DFT results

Compound  System  Theory  Remark  Vibrationless sublimation energy Δ_subE at 0 K [kJ mol⁻¹]  Δ_subH at 298 K (approximated by static Δ_subE − 2RT) [kJ mol⁻¹]  ΔE (crystal → unrelaxed gas-phase molecules) [kJ mol⁻¹]  Energy of the gas-phase optimised molecule relative to the isolated molecule in its crystal conformation [kJ mol⁻¹]
solid C16H41N3Si3 (SMILES CC(C)N=C(N(C(C)C)[Si](C)(C)C)N([Si](C)(C)C)[Si](C)(C)C)  molecular crystal, sp. gr. P-1, Z(primitive) = 2  rev-vdW-DF2  this method missed its lab check on differences between like compounds; this functional's sublimation energies depend on the pseudopotentials  116.2  111.2  120.7  -4.6